At the AM05 level, Ag1 Na1 Te1 (F-43m, cubic) shows an E_f of -0.41 eV per atom. At the PBEsol level, Ba1 Mo2 O4 (Cmcm, orthorhombic) shows an E_f of -1.94 eV per atom. At the r2SCAN level, Ba2Ga (I4/mcm) shows an E_f of -0.27 eV per atom. According to PET-OMat-S (machine-learned potential), AgInSn (Cm) has an E_f of 0.04 eV per atom. At the TM level, S1 Sc2 (P4/nmm, tetragonal) shows an E_f of -1.32 eV per atom. At the HSE06 level, Al1 In1 S2 Se2 Zn1 (C2, monoclinic) shows an E_f of -0.91 eV per atom. At the BLYP level, Zr4AgZn3 (P4/mmm) (remark: doubtful: it includes the strain energy of another functional's geometry) shows an E_f of -0.21 eV per atom. According to PET-OMat-S (machine-learned potential), Ba1 Ca3 Pd1 (Pm-3m, cubic) has an E_f of -0.31 eV per atom. At the AM05 level, Ta2W2Re (I4mm) (remark: doubtful: it includes the strain energy of another functional's geometry) shows an E_f of -0.17 eV per atom. At the LDA level, Ni1 Ta2 W3 (R-3m, rhombohedral) (remark: doubtful: it includes the strain energy of another functional's geometry) shows an E_f of 0.07 eV per atom. According to PBEsol, HfPdAgCd (F-43m) has an E_f of -0.32 eV per atom. According to HSE06, Mg4 O5 V1 (I4/m, tetragonal) (remark: not the ground state) has an E_f of -2.73 eV per atom. At the PBEsol level, Au1 Ca1 Li1 Zr1 (F-43m, cubic) shows an E_f of -0.15 eV per atom. According to PBEsol, Nb1 Pt4 Zn3 (I4/mmm, tetragonal) has an E_f of -0.44 eV per atom. According to PET-OMat-S (machine-learned potential), Ca1 Ga6 Li3 Ru2 (R3m, rhombohedral) has an E_f of -0.33 eV per atom. According to RPA@r2SCAN, ordered Ta0.5Nb0.5W3 (P4/mmm, tetragonal) has an E_f of -0.07 eV per atom. At the BLYP level, Cd2 Hg1 S4 Zn1 (P3m1, trigonal) shows an E_f of -0.67 eV per atom. According to PET-OMAD-S+D3(BJ) (machine-learned potential), Na3AsS4 (Pmn21) has an E_f of -0.77 eV per atom. At the RPA@r2SCAN level, ordered Mg0.75Cd0.25O (Pmmm, orthorhombic) shows an E_f of -2.53 eV per atom. According to PBEsol, Mo1 Ni3 (Pm-3n, cubic) has an E_f of -0.06 eV per atom. According to SCAN+rVV10, Ga2 Pt2 Sc1 Sr1 (P-3m1, trigonal) has an E_f of -1.17 eV per atom. According to PBEsol, Mg1 S4 Te2 Zn5 (Cm, monoclinic) has an E_f of -0.73 eV per atom. At the r2SCAN level, Ca1 Cd2 S4 Zn1 (R3m, rhombohedral) shows an E_f of -1.14 eV per atom. At the rSCAN level, Cd1 Pb3 Se2 Te2 (R3m, rhombohedral) (remark: doubtful: it includes the strain energy of another functional's geometry) shows an E_f of -0.55 eV per atom. At the PBEsol level, O8 Pd3 (R-3, rhombohedral) (remark: doubtful: two programs disagree under PBEsol) shows an E_f of -0.20 eV per atom. At the LDA level, ordered InSe0.75S0.25 (R3m, rhombohedral) shows an E_f of -0.53 eV per atom. According to mBEEF, germanium disulfide (P4_12_12, tetragonal) has an E_f of -0.34 eV per atom. In the lab, GeS2 (phase not stated) shows a formation enthalpy of -125.4 kJ/mol, or -0.4332 eV/atom (298 K). According to r2SCAN+rVV10, At2 Ba1 H2 Mg1 O2 (Cm, monoclinic) (remark: doubtful: it includes the strain energy of another functional's geometry) has an E_f of -1.82 eV per atom. According to LDA, Cu4 Hf1 Ir1 (F-43m, cubic) has an E_f of -0.30 eV per atom. At the HSE06 level, Ba1 Ca2 Nb2 O9 Sr1 (P-3m1, trigonal) shows an E_f of -2.91 eV per atom. According to optB88-vdW, Au4CuGaAs (P4/mmm) (remark: doubtful: it includes the strain energy of another functional's geometry) has an E_f of 0.04 eV per atom. According to TM, NiAsSe (Pmn21) has an E_f of -0.31 eV per atom.